Simulation summary

[DFT-PBEsol] triclinic MgMnVP2O8F2 (space group No. 2), neutral vacant O site (site 3 of 4), simulation box of 30 atoms: net magnetic moment of the simulation cell (spin only) = 12 μB, max. atomic spin moment m_s = 3.870 μB
[DFT-r2SCAN] ε-Ti2N (space group P42/mnm), Ce substituting for Ti, 25% Ce: lattice parameter a = 5.270 Å, unit-cell edge length c = 3.109 Å, average distance from the impurity site to the 3 nearest atoms = 2.521 Å, atomic volume change ΔΩ/Ω_0 = 16.25 %
[DFT (LDA)] triclinic AuSb2F12 (space group No. 2), neutral vacant F site (site 4 of 6), 30-atom supercell, referenced to the pure elements (remark: doubtful: it includes the strain energy of another functional's geometry): defect formation energy = 2.80 eV
[DFT-r2SCAN] pyrochlore Lu2Zr2O7: volume = 12.8 A^3/atom
[PBEsol+DMFT] monoclinic Ba2CaRuSe6 (space group No. 12): largest persistent d-electron local moment in the paramagnet = 0.228 μB, maximum instantaneous local moment of a d shell = 1.302 μB, quasiparticle mass enhancement factor m*/m_b = 1.209
[rVV10] (110)-oriented tetragonal Ti2NbCN2 surface (space group No. 107), t_film = 10.7 Å: density of states within about 0.2 eV of the Fermi energy = 0.390 states/eV per atom
[DFT-HSE06] Sn3S4Se2, neutral vacant Sn site in a sheet, simulation box of 36 atoms: calculated max. energy gap near E_F = 1.586 eV, calculated highest occupied to lowest unoccupied eigenvalue gap = 1.586 eV
[r2SCAN+rVV10] high-pressure clinoenstatite (magnesium metasilicate), Fe on the Si site, dopant: Fe, 25%: net magnetic moment of the simulation cell (spin only) = 4 μB, max. atomic spin moment m_s = 3.040 μB
[DD-r2SCANH] cubic TiMnIrSn (space group No. 216), neutral Ir on the Mn site, simulation box of 32 atoms: calculated highest occupied to lowest unoccupied eigenvalue gap = 0.067 eV, max. atomic spin moment m_s = 2.981 μB
[DFT-PBEsol] Y4Sc3 (space group I4/mmm), (101) surface, 13.6 Å film: γ_surf = 1.19 J/m^2
[DFT-r2SCAN] tetragonal Sc2S (space group No. 129): density of states within about 0.4 eV of the Fermi energy = 0.698 states/eV per atom
[DFT-r2SCAN] (001)-oriented orthorhombic Co3Si surface (space group No. 63), t_film = 10.9 Å: mean nearest-neighbor separation = 2.347 Å, film thickness (nucleus to nucleus) = 9.374 Å, minimum interatomic distance = 2.303 Å